{"compound": "CsRbBr2", "space_group": "R-3m", "method": "DFT-r2SCAN", "ε(0)": 5}
{"compound": "SrCs2H4", "space_group": "#139", "method": "DFT-PBEsol", "ε(0)": 13}
{"compound": "hexagonal LiO", "space_group": "P63/mmc", "system": "+1% biaxial strain in the (11-20) plane", "method": "DFT-PBEsol", "ε(0)": 10}
{"compound": "ordered BaS0.25Se0.75", "space_group": "#65", "method": "DFT-r2SCAN", "ε(0)": 13}
{"compound": "BiSrK", "space_group": "#216", "method": "DFT-PBEsol", "remark": "doubtful", "ε(0)": 10}
{"compound": "AlScO3", "space_group": "#11", "system": "(100)-plane biaxial strain: +3%", "method": "r2SCAN+D3(BJ)-ATM", "ε(0)": 11}
{"compound": "GaAlSrSe4", "space_group": "#40", "method": "DFT-r2SCAN", "ε(0)": 9}
{"compound": "MgCa2O3", "space_group": "#71", "system": "3 GPa", "method": "r2SCAN+D4", "ε(0)": 33}
{"compound": "La2SeSHF", "space_group": "P3m1", "system": "1 + 1 superlattice", "method": "DFT-PBEsol", "ε(0)": 17}
{"compound": "CdSiN2", "space_group": "#122", "system": "(001)-plane biaxial strain: -1.2%", "method": "DFT-r2SCAN", "ε(0)": 11}
{"compound": "Mg3S2Se", "space_group": "#160", "method": "DFT-r2SCAN", "ε(0)": 6}
{"compound": "ordered TlInBr2.5Cl0.5", "space_group": "#1", "method": "DFT-r2SCAN", "ε(0)": 15}
{"compound": "ordered Ba0.8Ca0.2Se", "space_group": "#166", "method": "DFT-PBEsol", "ε(0)": 14}
{"compound": "CaBr2Cl2", "space_group": "P-1", "method": "DFT-PBEsol", "ε(0)": 9}
{"compound": "BaZrN2", "space_group": "P4/nmm", "system": "at 4 GPa", "method": "DFT-r2SCAN", "ε(0)": 27}
{"compound": "ordered Rb0.5K0.5NaSe0.5S0.5", "space_group": "#44", "method": "DFT-r2SCAN", "ε(0)": 9}
{"compound": "BiSrBS4", "space_group": "#12", "system": "(100)-plane biaxial strain: -2.4%", "method": "DFT-PBEsol", "ε(0)": 33}
{"compound": "PbCdO2", "space_group": "Pnma", "system": "at 8 GPa", "method": "DFT-r2SCAN", "ε(0)": 22}
{"compound": "scheelite-type VLuO4", "system": "(110)-plane biaxial strain: +2.4%", "method": "DFT-PBEsol", "ε(0)": 18}
{"compound": "Cd2Cs2F4BrCl", "space_group": "#107", "system": "using the Rb2Cd2F4BrCl cell parameters", "method": "r2SCAN+D4", "ε(0)": 5}
{"compound": "CuSc3O6", "space_group": "#2", "system": "+3% biaxial strain in (010), no Poisson relaxation", "method": "DFT-r2SCAN", "remark": "doubtful", "ε(0)": 22}
{"compound": "BiTaNa2O6", "space_group": "#146", "method": "DFT-r2SCAN", "ε(0)": 51}
{"compound": "LaNaSe2", "space_group": "#166", "method": "DFT-r2SCAN", "ε(0)": 14}
{"compound": "ordered CuAlS0.5Te1.5", "space_group": "#5", "method": "DFT-r2SCAN", "ε(0)": 10}
{"compound": "GaN", "space_group": "#160", "system": "(0001)-plane biaxial strain: -1.6%", "observed": "unstrained GaN (P63mc): static permittivity = 9.3", "method": "DFT-PBEsol", "ε(0)": 10}
{"compound": "Sr2AsBr", "space_group": "#166", "system": "(0001)-plane biaxial strain: +1.2%", "method": "DFT-r2SCAN", "ε(0)": 12}
{"compound": "CaCsP", "space_group": "#129", "system": "(001)-plane biaxial strain: -1%", "method": "DFT-PBEsol", "ε(0)": 12}
{"compound": "NbAlBa2O6", "space_group": "#225", "method": "DFT-r2SCAN", "ε(0)": 28}
{"compound": "KAlSbH", "space_group": "R3m", "system": "+2% biaxial strain in the (0001) plane", "method": "DFT-r2SCAN", "ε(0)": 10}
{"compound": "ordered Mg0.25Zn0.25Cd0.5Te0.75Se0.25", "space_group": "#8", "method": "DFT-PBEsol", "remark": "doubtful", "ε(0)": 11}
{"compound": "Ir4SbAs3Se4", "space_group": "#146", "method": "N12", "ε(0)": 22}
{"compound": "BeBaAsH", "space_group": "#156", "method": "DFT-r2SCAN", "ε(0)": 14}